Simulation summary

Calculations on I trapped at a vacancy of Ir in IrAl in Pm-3m (I next to 8 Al and 6 Ir) with RPBE on rescaled r²SCAN geometries (remark: not checked against measurements; the real crystal is probably full of vacancies, unlike this ideal one; the small cell strains the interstitial, raising its energy) yield a binding energy of interstitial I to the vacancy (positive if they attract, without zero-point energy) of 5.76 eV and a binding energy of interstitial I to the vacancy (positive if they attract, with zero-point energy from r2SCAN) of 5.77 eV.